First-principles data

Crystal & Symmetry & Case & Functional & Remark & Surface energy σ [J/m²] \\
\hline
iron monoarsenide & P6_3/mmc, No. 194 & (10-11) face & r²SCAN & - & 0.73 \\
Sc2AsSe & P63/mmc & (10-11) surface & GGA-PBEsol & - & 1.10 \\
Hf15CrO32 & Cm, No. 8 & (20-1) face & r²SCAN & - & 1.34 \\
barium copper sulfide fluoride & P4/nmm, No. 129 & (111) face & r²SCAN+rVV10 & - & 0.72 \\
Ca3Cu4 & Cmcm & (011) surface & r²SCAN & - & 0.79 \\
Sm3SiS6Cl & P2_1, No. 4 & (001) face & r²SCAN & - & 0.53 \\
SnZnCu2Te3Se & P1, No. 1 & (012) face & r²SCAN+rVV10 & - & 0.54 \\
AlCo2Sc6 & Immm, No. 71 & (100) face & r²SCAN & - & 1.37 \\
Sn4Ga8Mg4AsN15 & Cm, No. 8 & (110) face & r²SCAN & may be polar & 1.54 \\
Rb2B2Se7 & C2/c, No. 15 & (31-3) face & r²SCAN & - & 0.19 \\
MgNiIn4 & I4/mcm & (211) surface, no spin & r²SCAN & - & 0.66 \\
Sc3SbS & C2/c, No. 15 & (33-1) face & r²SCAN+rVV10 & - & 1.05 \\
FeSi8As7S8 & P1, No. 1 & (01-1) face & r²SCAN+rVV10 & may be polar & 0.29 \\
HgCuAgSiS4 & I-4, No. 82 & (101) face & r²SCAN+rVV10 & - & 0.54 \\
BaCuScTe3 & Cmcm & (011) surface & r²SCAN & - & 0.36 \\
HfSeS & P3m1 & (11-20) surface & r²SCAN+D4 & - & 0.92 \\